Simulation summary

| compound | space group | functional | min. optical phonon freq. at Γ (imag. as negative) [1/cm] |
|---|---|---|---|
| LaInN | P4/nmm | MACE-MPA-0 (machine-learned potential) | 18.64 |